Compound	Space group	Method	Remark	Alloy formation enthalpy from the P3m1 parent compounds InGa3Te2S2 and InAl3Te2S2 [meV atom⁻¹]
AlGa5In2S4Te4	Cm	HSE06+D3	-	-11.81
Al3Ga3In2S4Te4	Cm	HSE06+D3	-	-10.58
Al5GaIn2S4Te4	Cm	LC-ωPBE+SOC	doubtful: it includes the strain energy of another functional's geometry	4.102